Computed values

oxygen vacancy with incorporated hydrogen near the interface between amorphous Al2O3 and the amorphous SiO2 beneath it, 1.2 Å into the amorphous Al2O3 from interface 1
functional: HSE06
remark: one site in one model; a metastable level; this method missed its lab check
(0/-1) charge transition level above the VBM of amorphous Al2O3: 3.55 eV